Computed values

| Crystal | Symmetry | Functional | Minimum phonon frequency at wave vectors that double the primitive cell (r2SCAN with dispersion correction, imaginary frequencies given as negative) [cm^-1] | Frequency of the top phonon branch at Γ at the r2SCAN level, ignoring LO-TO splitting [cm^-1] | r2SCAN frequency of the lowest optical mode at Γ (negative values denote imaginary frequencies) [cm^-1] | Mean phonon wavenumber at the r²SCAN level [cm^-1] | Zero-point energy (r2SCAN) [meV atom⁻¹] | First phonon bandgap edge ratio f_upper/f_lower from vdW-corrected r2SCAN (1 when no gap exists) |
|---|---|---|---|---|---|---|---|---|
| WF6 | Pnma | r2SCAN+rVV10, harmonic | 21.4 | 765 | 34 | 321 | 59.7 | 1.31 |
| CsIOF4 | Pnma | r2SCAN+rVV10, harmonic | 11.9 | 890 | 19 | 244 | 45.4 | 1.12 |